DFT results

Task: estimate the LDA on r2SCAN+rVV10 geometries result for a free-standing slab model of the anatase (I41/amd) TiO$_{2}$ (101) surface containing 6 cation layers (2×1 cell, bare, doped with 1 Ba for Ti and 1 O vacancy per 39 Å² cell, dopants in the second cation layer) (remark: not checked against measurements).
Answer: solution energy (taking up rock-salt BaO and giving off rutile TiO2) 0.443 eV per Ba and Δ(E$_{vac}$,near − E$_{vac}$,far) on doping (faces near to and far from the dopants) 0.27 eV